Formula, Symmetry, Functional, Remark, E_f [eV/atom]
CuHg2GaSeS3, P1, DFT-HSE06, doubtful: it includes the strain energy of another functional's geometry, -0.46